DFT results

Formula & System & Theory & Remark & Result \\
\hline
alpha-cristobalite SiO$_2$ (101) surface carrying 4.9 × 10¹⁴ single silanols/cm² & band of the symmetric C-H stretch of CH3 bonded to Ga (2 modes per cell) at the reacting site after the step Hf-O-H* + GaMe3 → Hf-O-GaMe2* + CH4 (earlier: HfCl4 binds at O-H and loses Cl as HCl, then H2O replaces the grafted group's Cl with OH, releasing HCl (three times)), 1.6 nm² cell & PBEsol & such values missed their lab check in r2SCAN+rVV10; the product may have lower forms & harmonic band position averaged over modes with intensities as weights 2959 cm-1 \\
breaking of the Al-O bond in a cluster model of Al$_2$O$_3$, AlF$_2$(H$_2$O)-OAl(OH)$_2$(H$_2$O), on reaction with HF in the aqueous phase & 3 further explicit waters, etchant at 1 mol/L, a path on which the metal first binds the new group & PBE0-D3(BJ)/SMD//B3LYP-D4 & this method missed its lab check; the change with temperature is unreliable; the metal has fewer neighbors than in many solids, so may react far more easily than its film; the metal may hold too few waters; ωB97M-V's barriers on metals are below measured ones; forms with a further bridge, which can be much lower, were left out & log10(k$_{Eyring}$/s⁻¹) per bond at 80 °C with 1 mol/L etchant 7.8 \\